compound & symmetry & case & functional & remark & result \\
\hline
isolated neutral Ge–Sr diatomic system & - & lowest electronic state found, relative to the separate atoms & scalar-relativistic LDA & not checked against measurements & interaction energy at a separation of 0.3 Å 7825.9 eV; interaction energy at a separation of 0.35 Å 5264.0 eV; interaction energy at a separation of 0.4 Å 3668.4 eV; interaction energy at a separation of 0.45 Å 2611.8 eV; interaction energy at a separation of 0.5 Å 1920.0 eV; interaction energy at a separation of 0.6 Å 1074.4 eV \\
diamond cubic Si & Fd-3m & N on Si's site next to interstitial O, charge -1, C1 symmetry, local vibrational mode: the 3rd highest of 4 & RPBE at r2SCAN's lattice & - & vibrational wavenumber in the harmonic approximation using a cell with 64 sites and a single k point 675 cm-1 \\
amorphous In-Ga-Zn oxide (In:Ga:Zn = 4:1:1) & - & In atom (with a share of the trapped electrons; neighbours O at 2.18, 2.21, 2.27 and 2.55 Å; nearest metal In at 2.73 Å; 3.71 Å from the defect) at an O vacancy holding one H (charge -1; as H on metal; the missing O was bonded to 3 In and 1 Zn; nearest metals Zn at 1.6 Å, In at 2.1 Å, In at 2.2 Å, In at 3.6 Å and In at 3.7 Å) & LAK ΔSCF on r2SCAN geometries & not checked against measurements; a learned potential made the glass; it may ionize in a larger cell; metals trap two of the electrons, and in HSE06 such forms are almost never as stable as charge +1; includes a lasting rearrangement of the glass; without the cell's charged background, about 0.2 eV higher per unit of positive charge & In 3d BE shift vs. mean In BE of the defect-free film -0.14 eV \\
H interstitial in 10:1:1 (In:Ga:Zn) amorphous In-Ga-Zn oxide & - & 177-atom sample no. 7 & r2SCAN + transition-state theory & a learned potential made the glass; not checked against measurements & kinetic isotope effect for diffusion, D_H/D_D, at 100 °C 4.5; kinetic isotope effect for diffusion, D_H/D_D, at 200 °C 3.0; kinetic isotope effect for diffusion, D_H/D_D, at 300 °C 2.4; kinetic isotope effect for diffusion, D_H/D_D, at 400 °C 2.1 \\
amorphous SiCN:H dielectric whose H atomic fraction is 39% (represented by Si36N22C28H54) & - & one Cl2 molecule, at one cell's lowest site, centred 2.85 Å from the nearest atom of the undisturbed glass, closest contact Cl to H 2.44 Å & PBE0-D3(BJ) on r2SCAN+rVV10 geometries & not checked against measurements; the glass is a bond-switching model; for the intact gas, which may also react with the glass & solution energy E_sol (gas-phase reference, negative = bound) -0.45 eV \\
4H-silicon carbide & - & titanium interstitial defect, 4H polytype, charge +2, spin 1, about C3v symmetry, nucleus: C with 4 Si at 1.85 to 1.89 Å, 3.96 Å from the atom with the most spin, mean of 3 alike & DD-PBE0 on HSE06 geometries & - & A_iso(¹³C) 7.87 MHz; ¹³C anisotropic hyperfine parameter b (A∥ = a + 2b) 0.71 MHz; ∫(ρ↑ − ρ↓) dV over the atom's Voronoi cell 0.012 electrons \\
amorphous indium gallium oxide with an atomic In:Ga ratio of 1:5 & - & O atom (bonded to 3 Ga; 3.33 Å from the defect) at an O vacancy holding two H (charge 0; as two H on metals; the missing O was bonded to 1 In and 3 Ga; nearest metals Ga at 2.1 Å, Ga at 2.1 Å, In at 2.3 Å, Ga at 2.8 Å and In at 3.5 Å) & r2SCAN meta-GGA & such values missed their lab check; a learned potential made the glass & ¹⁷O QCC (C_Q) 5.57 MHz; η_Q 0.13 \\
non-crystalline In–Ga–Zn oxide with [In]:[Ga]:[Zn] = 2:1:2 & - & In atom (neighbours O at 2.07, 2.19, 2.26 and 2.61 Å; nearest metal Zn at 2.89 Å; 2.74 Å from the defect) with the most spin in its sphere at an O vacancy holding one H (charge 0; as H on metal; the missing O was bonded to 1 In, 1 Ga and 1 Zn; nearest metals Ga at 1.8 Å, Zn at 1.9 Å, In at 2.7 Å, Zn at 3.0 Å and Zn at 3.3 Å) & LAK on r2SCAN geometries & a learned potential made the glass; it may ionize in a larger cell; this form is never the stable one in HSE06 & spin-up minus spin-down s-electron count in the atomic PAW sphere 0.221 electrons; n_p↑ − n_p↓ within the atomic PAW sphere 0.087 electrons; d-projected spin population within the atomic PAW sphere -0.005 electrons \\